First-principles data

Compound, Symmetry, Case, Functional, Remark, Result
rhombohedral perovskite LaAlO₃, -, "nearest-neighbor Mg_Al–V_O pair, in its lowest form at each charge", r²SCAN, "rough, as the host's stress is far from linear; not checked against measurements", "relaxation volume ΔV_rel of the -1 charge state, Fermi energy at the valence band edge 4.8 Å3; ΔV_rel (q = -1, EF = EC) 5.7 Å3; change in formation energy per unit tensile biaxial strain in the (001) plane for charge state -1 with the Fermi level at the valence band maximum -89 meV/%; lowest slope of formation energy vs. tensile strain among defect orientations, uniaxial stress along [100], charge -1, Fermi level at the valence band maximum -77 meV/%; formation energy change per unit tensile strain under [100] uniaxial stress, highest value over orientations, q = -1, EF at the valence band maximum 8 meV/%"
cassiterite (SnO₂), -, "Sc_Sn, in its lowest form at each charge", HSEsol, not checked against measurements, "minimum principal component of the elastic dipole tensor, charge state -1, Fermi level at the valence band maximum (positive for expansion) 1.2 eV; intermediate principal component of the defect elastic dipole in charge state -1, Fermi energy at the valence-band maximum, positive for a defect that expands the host 2.7 eV; highest principal component of the elastic dipole tensor, P_max (charge state -1, Fermi level at the valence band maximum, positive for expansion of the host) 5.2 eV"
(110) facet of CuCl, -, "ligand transfer Cl* + BBr3 → Br* + BClBr2, which hands Br to a top Cu atom (originally bonded to 3 Cl), 1.60 nm² cell", rev-vdW-DF2//r2SCAN+rVV10, "not checked against measurements; includes a rearrangement after desorption; the ligand ends on another atom; the whole slab distorted, so it may not be the real surface", energy change on desorption of the gaseous product -0.08 eV
β-Ga₂O₃(010) (clean surface), -, "etch step *Ga + *OH + HBr(g) → *Ga-Br + H2O(g) (HBr turning OH into H2O; once the site has reacted with 1 HBr), 1.37 nm² cell", HSE06-D3(BJ)//r2SCAN+rVV10, "the surface is metastable, as it has a lower form", "calculated energy gap Eg of the thin slab with its surface states prior to the reaction 3.03 eV; energy of the highest occupied state of the initial slab, referenced to vacuum -7.35 eV; position of the slab's lowest empty level prior to reaction, with the vacuum level set to zero -4.32 eV; calculated energy gap Eg of the thin slab with its surface states at the transition state 3.05 eV; calculated band gap Eg of the thin slab after reaction (surface states included, any gas-phase product removed) 3.00 eV; highest occupied eigenvalue of the reacted slab, referenced to the vacuum level, with no gas-phase products present -7.47 eV"
InAlP2 (P-4m2) with Be on 6.25% of the Al sites (6.8×10²⁰ cm⁻³), -, "ordered alloy, periodic array of neutral dopants, at the undoped r2SCAN lattice, no spin-orbit coupling", HSE06 on r2SCAN geometries, not checked against measurements, EV − EF 0.232 eV; depth of the Fermi level below the CBM 2.452 eV
one carbon atom introduced into the amorphous Ti₄₂C₁₇N₄₁ structure, -, "mean over cells, no tunneling", PBEsol + harmonic transition-state theory on rescaled r2SCAN geometries and vibrations, "not checked against measurements; the glass itself settled at a site, which makes this unsure; a most stable site has a host atom moved to another place, and a lower one may have been missed; an unconverged hop may be higher; the glass itself settled at a saddle, which makes this unsure; one hop may have a higher saddle; exchange with the host's own atoms wasn't searched, and may be easier; for H in metallic glasses such barriers are mostly above the measured ones; a learned potential made the glass; may be off by several orders of magnitude", diffusion coefficient at 25 °C as log₁₀(D/(m²/s)) -55.4; diffusion coefficient at 100 °C as log₁₀(D/(m²/s)) -45.6; diffusion coefficient at 400 °C as log₁₀(D/(m²/s)) -28.3
reactant complex (RC) of the protolysis WOF₄(g) + CH₃CH₂OH(g) → WO(CH₃CH₂O)F₃(g) + HF(g), -, singlet, ωB97M-V//ωB97X-D3(BJ), not checked against measurements, "enthalpy minus the summed enthalpies of the isolated reactants, all at 298 K -91.2 kJ/mol"
Ru(0001) with a quarter monolayer of atomic oxygen adsorbed at hcp hollows in a (2×2) arrangement, -, "W atom (bonded to O and 4 Cl, and to O of the surface) of intact adsorbed WOCl4, coverage 0.99 per nm²", r2SCAN ΔSCF on r2SCAN+rVV10 geometries, "its lab check passed, but had no case like this; its calibration, in a metal, may not carry over; at best metastable, as a reacted form is lower; less sure for a transition metal in a compound", "W 4f7/2 binding energy (referenced to the Fermi level, calibrated to one measured line) 33.33 eV"
organosilicate glass (SiCOH) with CH2 as a quarter of its bridges (modelled as Si32C16O48H32), -, "reaction Si-O + CH3OH → Si-OCH3 + H-O of one molecule with one Si-O bond, at one 1.62 Å bond picked as typical, with the attacked Si bonded to 4 O, and the leaving O to 2 Si at an angle of 128° to the bond", r2SCAN+rVV10, this method missed its lab check on reaction energies; the glass is a bond-switching model, "reaction free energy (25 °C, 1 bar of each gas) 1.72 eV; reaction free energy (400 °C, 1 bar of each gas) 2.40 eV; reaction free energy (900 °C, 1 bar of each gas) 3.25 eV"
NbN, "P6̄m2, hexagonal", "oxygen diffusing interstitially, at the highest saddle for diffusion in three dimensions, O next to 1 N and 2 Nb", r²SCAN, -, "ħω of O (softer of two modes perpendicular to the path, fixed host) 64 meV; upper local-mode energy ħω_⊥ of oxygen transverse to the path (frozen host) 85 meV"
Cu, "Fm3̄m, cubic", "Co_Cu–Co_Cu defect pair, 108-site supercell", r²SCAN, this method missed its lab check on indium's pairs in Cu and Ag; a lower filling of the d orbitals may be missing, Eb of the most stable configuration found (Eb > 0 for attraction) 0.027 eV
TiSi₂, "Fddd, orthorhombic", "freestanding 1.24 nm (010) film, with a the shortest axis and c the longest, 18 atomic layers, both faces Si-terminated and cut 0.72 Å above the next Ti layer, with 4.9 N atoms/nm² adsorbed in an ordered layer on the top face", RPBE on rescaled r2SCAN geometries, partly reconstructed from the ideal cut, DOS at EF per conductor atom 0.387 states/(eV atom)
α-cristobalite SiO2(101) with 4.9 single silanols per nm², -, "band of the Si-O stretch of OH bonded to Si (mixed with the motion of the slab's own bonds; bend of OH bonded to Si; the higher in wavenumber of 2 such; 4 modes per cell) at the reacting site before the step Ga-O-H* + HfCl4 → Ga-O-HfCl3* + HCl (earlier: GaMe3 binds at O-H and loses Me as CH4, then H2O replaces the grafted group's Me with OH, releasing CH4 (twice)), 1.6 nm² cell", rev-vdW-DF2, -, avg. bond length (stretching bonds) 1.638 Å
monoclinic ZrO2, P21/c, "Ge on Zr's site next to Hf on Zr's site, charge +1, spin 1/2, about C1 symmetry, nucleus: Zr with 7 O at 2.03 to 2.22 Å, 2.22 Å from the atom with the most spin", DD-PBE0 on HSE06 geometries, the isotropic part lacks core polarization, Zr-91 spin-dipolar hyperfine constant A_dip (A∥ = A_iso + 2A_dip) -0.53 MHz
gas-phase abstraction reaction between Zr(N(CH₃)₂)4 and hydrogen atoms producing Zr(CH₃NCH₂)(N(CH₃)₂)3 plus H₂, -, -, ωB97X-D3(BJ), -, activation entropy at 298 K and 1 bar relative to the separated reactants on the doublet surface -84.3 J/(mol K); zero-point energy correction to the activation enthalpy from separated reactants (doublet pathway) -5.4 kJ/mol
one fluorine atom introduced into the amorphous Ti₄₇N₃₃O₂₀ structure, -, "in one cell, at the highest saddle of the easiest endless path, with nearby atoms Ti 1.93, Ti 1.98, Ti 2.41 Å away", r²SCAN, a learned potential made the glass, Bader charge QB of fluorine -0.80 e; approximate partial volume of F 16.8 Å3; F-induced change in total cell magnetization 0.50 μB; largest single-atom displacement in the host matrix (species: N) 1.36 Å
non-polar orthorhombic (Pbcn) HfO2 with Sn on 6.25% of the cation sites, -, "clamped to the polar phase's (001) plane at 0% biaxial strain, in its own lowest orientation, one quasi-random Hf30Sn2O64 cell", LDA, not checked against measurements, total energy difference with respect to the Pca2_1 ferroelectric film 113.6 meV per formula unit
cubic Y₂O₃, -, "nearest-neighbor V_O–V_Y pair, charge -2, spin 1/2, on the Y site with 6 O at a mean 2.28 Å, about C1 symmetry, nucleus: O with 4 Y at 2.23 to 2.38 Å, 2.25 Å from the atom with the most spin", DD-PBE0 on HSE06 geometries, -, isotropic ¹⁷O hyperfine constant A_iso -8.90 MHz; ¹⁷O anisotropic HFCC A_aniso (A∥ = A_iso + 2A_aniso) -1.40 MHz; spin density integrated over the atom's Voronoi cell 0.011 electrons
pre-reaction complex of the gas-phase insertion SiCl(CH₃)₃ + GeH₂ → CH₃GeH₂SiCl(CH₃)CH₃, -, singlet, r2SCAN-D4//ωB97X-D3(BJ), not checked against measurements, "enthalpy minus the summed enthalpies of the isolated reactants, all at 298 K -49.9 kJ/mol"
GaN, -, "nearest-neighbor Ca_Ga–Mn_Ga pair, net spin 3 μB at charge 0 and 4 μB at charge -1", r²SCAN, this method missed its lab check, ε(0/1−) − Ev 1.27 eV; Ec − ε(0/1−) 1.09 eV
diffusion of the pair of substitutional S and a vacancy on Si sites along the coincidence interface of C54 TiSi2(001) with Si-terminated 3C-SiC(111), -, "matched at 3:7 surface cells, rotated by 10.7°, SiC strained by 1.6% and 1%, with a the shortest axis and c the longest", r²SCAN, this method missed its lab check; an idealized interface, "diffusion barrier along [110] 2.41 eV; Em (in-plane, ⊥ [110]) 2.41 eV; lowest-direction migration energy relative to bulk 1.52 eV; migration barrier in the easiest direction minus the bulk's, plus the segregation energy -0.98 eV"
PtF6 adsorbed on Pt(111), -, -, detailed balance with unit sticking on rev-vdW-DF2, this method missed its lab check on binding energies, log10 of the desorption rate constant in s⁻¹ at 200 °C -16.8; log10 of the desorption rate constant in s⁻¹ at 300 °C -11.0; log10 of the desorption rate constant in s⁻¹ at 400 °C -6.9
tetragonal SrTiO3, I4/mcm, "Cr on Ti's site, charge -1, spin 3/2, about C1 symmetry, nucleus: O with 2 Ti at 1.89 to 2.03 Å and 3 Sr at 2.71 to 2.78 Å, 4.31 Å from the atom with the most spin, mean of 2 alike", DD-PBE0 on HSE06 geometries, some of the distortion may be the host's own; its structure isn't quite that of the measured centre, isotropic ¹⁷O hyperfine constant A_iso -0.07 MHz; ¹⁷O anisotropic HFCC A_aniso (A∥ = A_iso + 2A_aniso) -0.24 MHz; electric quadrupole interaction constant eQV_zz/h of O-17 -1.00 MHz; spin density integrated over the atom's Voronoi cell 0.002 electrons
pristine (100)-oriented Si₀.₅Ge₀.₅ surface with p(2×2)-ordered asymmetric dimers, -, "one impact of a neutral 50 eV Ar atom, incident along the normal, aimed at a point 0.1 Å from the highest atom, which is Ge, on a line that passes 0.09 Å from Ge at the top and 1.84 Å from Ge 1.7 Å below the top, slab at 0 K, at the moment of the greatest force on the projectile", PBEsol on r2SCAN geometries, "not checked against measurements; one trajectory, not a mean", potential energy referenced to the undisturbed surface and a distant projectile 30.41 eV
"Pca2₁ HfO₂ with 6.25% La on cation sites, compensated by vacancies on 1.56% of O sites", -, "(001) film at +1% biaxial strain, one quasi-random Hf30La2O63 cell, lowest unconstrained path found for polarization reversal in 32 formula units", r²SCAN, not checked against measurements, polarisation switching barrier 35.1 meV per formula unit
CaF₂, "Fm3̄m, cubic", "nearest-neighbor O_F–Fᵢ pair, in its lowest form at each charge", DD-r2SCAN, the spin is unsure; not checked against measurements, minimum principal component of the elastic dipole tensor for q = 0 (positive = expansive) 2.7 eV; intermediate eigenvalue of the elastic dipole tensor in charge state 0 (positive for lattice expansion) 6.0 eV; largest principal value of the elastic dipole tensor in charge state 0 (positive for lattice expansion) 6.0 eV
OsSi, "Pm3̄m, cubic", -, PBEsol + non-self-consistent spin-orbit coupling on rescaled r2SCAN geometries, not checked against measurements, bulk Sharvin conductance per unit area in the [111] direction at 300 K 0.343 ×10¹⁵ S/m²
SiMe3(NHSiMe3) adsorbed on bare β-Si3N4(0001), -, "coverage 0.67 per nm², reacted: split into Si2C5H16N (on N and Si) and CH3 (on Si), 1 Si-C bond opened", HSE06-D3//r2SCAN+rVV10, "not checked against measurements; the surface is metastable, as it has a lower form; other products may be lower", "reaction energy for chemisorption from the gas, with reaction at the surface (negative = exothermic) -5.90 eV"
a free-standing (010) film of 6 cation layers cut from polar orthorhombic (Pca21) HfO2, -, "polar axis c, with 1 × (O replaced by 2 Cl) on each face per 26 Å² cell", PBEsol on r2SCAN+rVV10 geometries, not checked against measurements; the bare film is only metastable, "formation energy of the Cl-substituted slab from the clean slab and HCl with loss of H₂O, per O replaced by 2 Cl (negative if favourable) -1.369 eV"
"wurtzite AlN with Mg on 25% of the cation sites and Zr on 25% of the cation sites, with the dopants confined to every second basal plane", -, "stress-free, Al24Mg12Zr12N48 cell", PBEsol, the same calculation in r2SCAN+rVV10 missed its lab check, k_t² 18.7 %
"BaTiO₃ (perovskite, 8 f.u.) with Ca-for-Ti substitution (×1) and O vacancy (×1)", -, "lowest arrangement found, stress-free, space group P1, pseudocubic axes a ≤ b ≤ c", r2SCAN+rVV10, "this method missed its lab check; functionals give different space groups; the cell is polar, so this may be a frozen ferroelectric's response", "a-axis soft-mode frequency 68 1/cm; soft-mode dielectric strength normalised to the sum over all polar phonons (E ∥ a) 0.52; relative contribution of the soft mode to the lattice dielectric constant along b 0.24; soft-mode fraction of the ionic dielectric tensor component ε_ion,cc 0.14"
2H-MoS2, P63/mmc, "C on S's site next to W on Mo's site, 2H polytype, at the measured lattice, charge 0", r²SCAN, -, "Q_S (Bader, single atom at r = 2.3 Å from the defect centre) -0.58 e; ⟨q_Bader⟩ over 2 Mo atoms at 2.4 Å from the defect centre 1.32 e; ⟨q_Bader⟩ over 2 S atoms at 2.6 Å from the defect centre -0.65 e; ⟨q_Bader⟩ over 2 S atoms at 3.1 Å from the defect centre -0.66 e; ⟨q_Bader⟩ over 2 Mo atoms at 3.3 Å from the defect centre 1.26 e; Q_S (Bader, single atom at r = 3.4 Å from the defect centre) -0.63 e"